Calculated properties

We ran DFT (PBEsol) on randomly placed interstitial O atoms in RhSi [Pnma] (3.0 per 100 lattice sites) (remark: many defects may have changed form on relaxing) and found that its minimum O–O nearest-neighbor distance is 3.82 Å, its shortest O–Rh distance is 1.98 Å, its shortest O–Si distance is 1.66 Å, its minimum Rh–Rh nearest-neighbor distance is 2.74 Å, its shortest Rh–Si distance is 2.25 Å and its minimum Si–Si nearest-neighbor distance is 2.50 Å.
We ran rev-vdW-DF2 on SiCl(CH3)2 adsorbed on the Ru (0001) facet and found that its q_Bader(ads) is 0.06 e, its adsorption-induced work function change at a coverage of one adsorbate per 1.02 nm² is -0.50 eV and its largest harmonic frequency of the adsorbed species is 3009 cm^-1.
We ran HSE06 + Boltzmann transport with a constant mean free path on YZnSn2 [P4/nmm] (r2SCAN structure) (remark: not checked against measurements) and found that its transverse ordinary magnetoresistance Δρ/ρ_0 (three-axis mean, B × mean free path = 100 T·nm) is 3.1 %, its transverse ordinary magnetoresistance Δρ/ρ_0 (three-axis mean, B × mean free path = 1000 T·nm) is 68 %, its orbital LMR at B × MFP = 100 T nm (mean of three axes) is 2.1 % and its orbital LMR at B × MFP = 1000 T nm (mean of three axes) is 37 %.
When an oxygen interstitial in ruthenium aluminide [Pm-3m] (ground-state configuration, O adjacent to 2 Al and 4 Ru, for H2O reacting to give dissolved O and free H2) is calculated with PBEsol on rescaled r2SCAN geometries (remark: not checked against measurements), the solution energy without ZPE correction is 1.86 eV and the energy of solution corrected for zero-point vibrations using r2SCAN frequencies is 1.65 eV.
We ran DFT-LDA on wurtzite-type GaN with lithium substituted on 4.17% and titanium on 8.33% of the cation sites (fully relaxed, single Ga42Ti4Li2N48 SQS) (remark: the same calculation in r2SCAN+rVV10 missed its lab check) and found that its ε_∞,⊥ is 6.01 and its optical dielectric constant along the c-axis is 6.22.
We ran DFT-LDA on polar orthorhombic (Pca21) ZrO2 with Mg on 3.12% of the cation sites and compensating vacancies on 1.56% of the O sites ((111) film at -3% biaxial strain, one quasi-random Zr31MgO63 cell) (remark: not checked against measurements) and found that its tr(ε^S)/3 (static, relative) is 24.3, its κ along the surface normal of the film (static, fixed strain) is 25.8, its average high-frequency dielectric constant ε_∞ is 5.42, its low-frequency dielectric constant along [100], the long axis, at constant strain is 19.7, its clamped static relative permittivity along b is 24.1 and its ε_c at fixed strain (static, polar axis) is 29.2.
When the reactant adduct in the vapor-phase ligand-exchange step ZrCl4 + SiH(CH3)3 → ZrHCl3 + SiCl(CH3)3 (calculated as a singlet) is calculated with PW6B95-D3(BJ)//ωB97X-D3(BJ) (remark: not checked against measurements), the relative enthalpy at 298 K (vs. separated reactants) is -32.4 kJ mol⁻¹.
When gaseous GaCl(OH)⁺ (singlet, cation of: chloro(hydroxo)gallium) is calculated with ωB97X-D3(BJ), the harm. freq. (mode 1/6, ascending) is 146 cm^-1, the harm. freq. (mode 2/6, ascending) is 162 cm^-1, the harm. freq. (mode 3/6, ascending) is 507 cm^-1, the harm. freq. (mode 4/6, ascending) is 761 cm^-1, the harm. freq. (mode 5/6, ascending) is 889 cm^-1 and the harm. freq. (mode 6/6, ascending) is 3823 cm^-1.